First-principles data

PtCuAl6 in Pmmm by LDA -> D(E) averaged from about 0.4 eV below to about 0.4 eV above EF 0.360 states/eV per atom
Mn3Al4 in I4/mmm by r²SCAN+rVV10 -> D(E) averaged from about 0.4 eV below to about 0.4 eV above EF 0.568 states/eV per atom, spin polarization P close to the Fermi level -39.80 %, maximum local spin moment 3.495 Bohr magnetons
GaNi₇P₂ in #139, neutral P vacancy (V_{P}), 50-atom supercell by HSEsol -> D(E) averaged from about 0.4 eV below to about 0.4 eV above EF 0.316 states/eV per atom
B2 CuPd in #221, substitutional Ga impurity at the Cu site (Ga_{Cu}), 3.7% Ga substitution by r²SCAN (remark: doubtful) -> D(E) averaged from about 0.4 eV below to about 0.4 eV above EF 0.742 states/eV per atom
Y2Ru3CoSi4 in P-4m2, neutral Ru vacancy (site 2 of 3), 30-atom cell by r²SCAN+rVV10 -> D(E) averaged from about 0.4 eV below to about 0.4 eV above EF 0.450 states/eV per atom
Ag₂BaSn₃ in #191, neutral Ag vacancy (V_{Ag}), 36-atom supercell by WC -> D(E) averaged from about 0.4 eV below to about 0.4 eV above EF 0.394 states/eV per atom
Au in Im-3m, Rh substituting for Au, 1 in 32 by r²SCAN -> D(E) averaged from about 0.4 eV below to about 0.4 eV above EF 0.340 states/eV per atom
Ge₂SbSe₃ in #2 by r²SCAN+rVV10 -> D(E) averaged from about 0.4 eV below to about 0.4 eV above EF 0.217 states/eV per atom
V2Pd2C in R-3m, neutral B interstitial, 35-atom cell by r²SCAN -> D(E) averaged from about 0.4 eV below to about 0.4 eV above EF 0.807 states/eV per atom
Nb6SeS in Pm-3 by PBEsol -> D(E) averaged from about 0.4 eV below to about 0.4 eV above EF 0.554 states/eV per atom, mixing enthalpy with respect to Pm-3n Nb₃S and Pm-3n Nb₃Se 6.739 meV/atom
BaPd6Si4 in P-6m2, neutral Si vacancy (9-fold site), 33-atom cell by PBEsol -> D(E) averaged from about 0.4 eV below to about 0.4 eV above EF 0.405 states/eV per atom
ordered Mg₀.₅Zn₁.₅LaAl₂ in #115, neutral interstitial Zn (Znᵢ), 30-atom supercell by HSE12s -> D(E) averaged from about 0.4 eV below to about 0.4 eV above EF 0.243 states/eV per atom
Au₂Cu₃ in #166 by r²SCAN -> D(E) averaged from about 0.4 eV below to about 0.4 eV above EF 0.280 states/eV per atom
NiTa2S6, neutral Ta vacancy in a sheet, 27-atom cell by SOGGA -> D(E) averaged from about 0.4 eV below to about 0.4 eV above EF 0.201 states/eV per atom
GaLa₅Ru₂ in #69, substitutional Pb impurity at the Ga site (Pb_{Ga}), site fraction 1/4 by PBEsol -> D(E) averaged from about 0.4 eV below to about 0.4 eV above EF 0.900 states/eV per atom
C₅NbSi₄ in #156, substitutional Ta impurity at the Nb site (Ta_{Nb}), site fraction 1/7 by GAM -> D(E) averaged from about 0.4 eV below to about 0.4 eV above EF 0.221 states/eV per atom
211 MAX phase AlCNb₂, substitutional Ca impurity at the Nb site (Ca_{Nb}), site fraction 1/16 by r²SCAN -> D(E) averaged from about 0.4 eV below to about 0.4 eV above EF 0.341 states/eV per atom
AlC₃Nb₆Si₂ in #63 by r²SCAN+rVV10 (remark: doubtful: the average over energy may be far from the value at the Fermi level itself, and can even change the other way) -> D(E) averaged from about 0.4 eV below to about 0.4 eV above EF 0.373 states/eV per atom
Mg₅Sc₄ in #139 by PBEsol -> D(E) averaged from about 0.4 eV below to about 0.4 eV above EF 1.011 states/eV per atom, shear modulus (VRH average) 16.84 GPa, E_VRH 45.15 GPa, single-crystal elastic constant C11 87.41 GPa, single-crystal elastic constant C12 14.72 GPa, single-crystal elastic constant C13 37.81 GPa
CoGeMn₆ in #12 by PBEsol -> D(E) averaged from about 0.4 eV below to about 0.4 eV above EF 1.275 states/eV per atom, spin polarization P close to the Fermi level 36.72 %, maximum local spin moment 1.998 Bohr magnetons
InNTi₂ in #160, neutral H interstitial (Hᵢ), 28-atom supercell by HSE12 -> D(E) averaged from about 0.4 eV below to about 0.4 eV above EF 0.324 states/eV per atom
Ta3B2 in P4/mbm, Ni substituting for Ta (6-fold site), 1 in 18 by r²SCAN -> D(E) averaged from about 0.4 eV below to about 0.4 eV above EF 0.344 states/eV per atom
Zr2InN in P63/mmc by LDA -> D(E) averaged from about 0.4 eV below to about 0.4 eV above EF 0.406 states/eV per atom
CoNa₂Se₂ in #72, substitutional Cr impurity at the Co site (Cr_{Co}), site fraction 1/6 by r²SCAN (remark: not the ground state) -> D(E) averaged from about 0.4 eV below to about 0.4 eV above EF 0.196 states/eV per atom, spin polarization P close to the Fermi level -20.95 %, cell spin magnetic moment 17 Bohr magnetons, maximum local spin moment 2.917 Bohr magnetons